Compound  Method  Remark  log10 kf(200 °C) in s⁻¹  log10 kf(300 °C) in s⁻¹  log10 kf(400 °C) in s⁻¹  log10 kb (s⁻¹ per site, unit coverages) at 300 °C
CH2* → CH* + H* on Ru(0001)  harmonic transition-state theory on rev-vdW-DF2  this method missed its lab check on barriers  12.9  12.9  13.0  7.4
CCHCHCC* fragmentation step giving CHCHC* + C2* on an Mo(321) slab  harmonic transition-state theory on r²SCAN+rVV10//rev-vdW-DF2  the same calculation in rev-vdW-DF2 missed its lab check on barriers  1.0  3.1  4.6  -0.3